First-principles data

With r²SCAN with HSE06 band edges, we obtain for the TiCo3/4H-SiC(0001) interface (remark: this method failed its lab check) an electron barrier of 1.27 eV and a hole barrier of 1.87 eV.

With r²SCAN+rVV10, we obtain for the hexagonal BN(0001)/ML SnS2 interface (remark: this method missed its lab check) a static permittivity of the film's bulk crystal along the normal of 3.34 and an electronic permittivity of the film's bulk crystal along the normal of 2.77.

With a dielectric-dependent hybrid + SOC, we obtain for LaYO3/BiIn0.5Y0.5O3 on BiIn0.5Y0.5O3(001) (remark: this method failed a lab check: barrier for electrons) an electron barrier from the first layer into the second of -2.515 eV.

Calculations on tetragonal BaSe3(001) grown on cubic In2O3(100) with r²SCAN+rVV10 with HSE06 band edges yield a valence offset (film less substrate) of 1.58 eV and a conduction offset (film less substrate) of 0.83 eV.